{"compound": "Ta₄ReOs₃", "space_group": "Im3̄m", "method": "DFT-PBE", "magnetic moment [μ_B/atom]": 0.00}